Calculations on hexagonal Ba2Zn2SiIn (space group P-6m2) with LAK (remark: doubtful: it includes the strain energy of another functional's geometry) yield an E_form of -0.36 eV per atom.